Calculations on RbTl2TaSe4 (I-42m) with optB88-vdW yield a directionally averaged hole effective mass (harmonic mean) of 0.619 m_e.
Calculations on orthorhombic C$_4$H$_6$O$_2$ (Fdd2) (under 2 GPa) with HSE06+D3 (remark: doubtful) yield a directionally averaged hole effective mass (harmonic mean) of 4.011 m_e.
Calculations on triclinic C$_6$H$_{14}$P$_4$O$_4$Te$_2$ (P$\bar{1}$) with SOGGA11 (remark: doubtful) yield a directionally averaged hole effective mass (harmonic mean) of 2.739 m_e.
Calculations on rhombohedral SrAl$_2$TiO$_6$ (R32) with r²SCAN yield a directionally averaged hole effective mass (harmonic mean) of 1.339 m_e.
With TASK, we obtain for HfPtS4 (P1) (at 6 GPa) a directionally averaged hole effective mass (harmonic mean) of 0.640 m_e.
Calculations on rhombohedral Zn$_3$Al$_2$O$_6$ (R3m) with LDA yield a directionally averaged hole effective mass (harmonic mean) of 1.244 m_e.
Calculations on orthorhombic CTe$_2$ (Pbcn) with rev-vdW-DF2 (remark: doubtful) yield a directionally averaged hole effective mass (harmonic mean) of 0.320 m_e.
With SCAN, we obtain for orthorhombic KLaTi$_2$O$_6$ (Amm2) (cell parameters taken from KLaZr$_2$O$_6$) a directionally averaged hole effective mass (harmonic mean) of 1.447 m_e.
With PBEsol+D3(BJ), we obtain for rhombohedral CdBi$_2$S$_4$ (R$\bar{3}$m) (+1.5% [1$\bar{1}$00] uniaxial strain, lateral dimensions fixed) a directionally averaged hole effective mass (harmonic mean) of 0.359 m_e, a strain energy per atom of 1.798 meV per atom and a σ (uniaxial, tension positive) of 1.648 GPa.
Calculations on trigonal Se (P3121) (+3% uniaxial strain along [11-20]) with rev-vdW-DF2 yield a directionally averaged hole effective mass (harmonic mean) of 0.278 m_e, a strain energy per atom of 1.129 meV per atom and a σ (uniaxial, tension positive) of 0.503 GPa. As measured, unstrained Se (trigonal, P3121) has a hole mass of 1.4 m_e (density-of-states).
With r2SCAN+D3(BJ), we obtain for triclinic C$_4$H$_6$N$_2$O$_4$ (P$\bar{1}$) (under 2 GPa) (remark: doubtful) a directionally averaged hole effective mass (harmonic mean) of 3.072 m_e.
Calculations on rhombohedral SiCl$_3$ (R$\bar{3}$) (strained +0.75% in shear between [1$\bar{1}$00] and [11$\bar{2}$0]) with HSE06+D3 (remark: doubtful) yield a directionally averaged hole effective mass (harmonic mean) of 2.424 m_e.
With rVV10, we obtain for C6H2F2N2O (P212121) (remark: doubtful) a directionally averaged hole effective mass (harmonic mean) of 7.857 m_e.
With HSE12s, we obtain for C7H3F2As (P21/m) (at 2 GPa) (remark: doubtful) a directionally averaged hole effective mass (harmonic mean) of 2.102 m_e.
With TASK, we obtain for cubic Kr (Im$\bar{3}$m) (under 2 GPa) (remark: doubtful) a directionally averaged hole effective mass (harmonic mean) of 1.795 m_e.
Calculations on hexagonal InPO$_4$ (P6$_2$22) with r²SCAN (remark: doubtful) yield a directionally averaged hole effective mass (harmonic mean) of 3.805 m_e.
Calculations on orthorhombic Al$_5$Ga$_3$N$_8$ (C222) (uniaxial strain ∥ [100]: -1.5%) with PBEsol (remark: doubtful) yield a directionally averaged hole effective mass (harmonic mean) of 0.551 m_e.
With MS2, we obtain for monoclinic W$_4$S$_3$Se$_5$ (Pm) (+1.6% isotropic strain within the (001) plane) a directionally averaged hole effective mass (harmonic mean) of 0.720 m_e.
Calculations on orthorhombic Mg$_4$Mo$_3$WN$_8$ (Imm2) (-1% isotropic strain within the (001) plane) with PBEsol yield a directionally averaged hole effective mass (harmonic mean) of 0.384 m_e, a strain energy per atom of 3.777 meV per atom and a direction-averaged in-plane stress σ$_{ip}$ (positive for tension) of -6.190 GPa.
Calculations on monoclinic Ba$_2$Si$_3$O$_8$ (P2$_1$) with PBEsol+D3(BJ) (remark: doubtful) yield a directionally averaged hole effective mass (harmonic mean) of 4.517 m_e.
Calculations on monoclinic CdN$_4$H$_8$Cl$_2$ (C2/m) with LAK (remark: doubtful) yield a directionally averaged hole effective mass (harmonic mean) of 1.878 m_e.
Calculations on orthorhombic CdBe$_3$S$_3$Se (Amm2) with PBEsol yield a directionally averaged hole effective mass (harmonic mean) of 0.438 m_e.
Calculations on triclinic C$_6$H$_4$F$_4$I$_2$N$_2$ (P$\bar{1}$) with r2SCAN+D3(BJ) (remark: doubtful) yield a directionally averaged hole effective mass (harmonic mean) of 1.304 m_e.
Calculations on orthorhombic Tl$_2$Ga$_2$Se$_3$S (Fmm2) with r²SCAN yield a directionally averaged hole effective mass (harmonic mean) of 0.657 m_e.
With PBEsol, we obtain for rhombohedral Na$_5$AuAs$_2$ (R$\bar{3}$m) a directionally averaged hole effective mass (harmonic mean) of 0.416 m_e, a modulus of rigidity (Hill average) of 10.73 GPa, a Young's modulus E in the Hill approximation of 28.64 GPa, a stiffness matrix element C11 of 49.70 GPa and a stiffness matrix element C12 of 26.69 GPa.
With r2SCAN+rVV10, we obtain for monoclinic benzene (C$_6$H$_6$) (P2$_1$/c) (under 4 GPa) (remark: doubtful) a directionally averaged hole effective mass (harmonic mean) of 1.876 m_e.
With rVV10, we obtain for triclinic C$_4$H$_{16}$B$_5$NO$_{11}$ (P1) (-0.75% isotropic strain within the (001) plane) (remark: doubtful: the cell isn't fully relaxed) a directionally averaged hole effective mass (harmonic mean) of 7.639 m_e, a strain energy per atom of 0.123 meV per atom and a direction-averaged in-plane stress σ$_{ip}$ (positive for tension) of -0.216 GPa.
With PBEsol, we obtain for tetragonal RbMg$_4$Sb$_3$ (P4/mmm) a directionally averaged hole effective mass (harmonic mean) of 0.522 m_e, a modulus of rigidity (Hill average) of 12.45 GPa, a Young's modulus E in the Hill approximation of 31.67 GPa, a stiffness matrix element C11 of 61.29 GPa and a stiffness matrix element C12 of 9.68 GPa.
With LMBJ, we obtain for tetragonal Tl$_2$TeO$_4$ (I4/mmm) a directionally averaged hole effective mass (harmonic mean) of 0.907 m_e.
Calculations on CsK2InBr4 (I4/mmm) with PBEsol yield a directionally averaged hole effective mass (harmonic mean) of 0.444 m_e.
With PBEsol, we obtain for monoclinic Li$_2$HfSSe$_2$ (C2/m) a directionally averaged hole effective mass (harmonic mean) of 0.632 m_e and an optical transition energy (median) of 4.175 eV.
With HSE06, we obtain for trigonal Cd$_3$Zn$_3$Se$_5$Te (P3m1) (-0.8% isotropic strain within the (0001) plane) (remark: doubtful: two programs disagree under PBEsol) a directionally averaged hole effective mass (harmonic mean) of 0.331 m_e.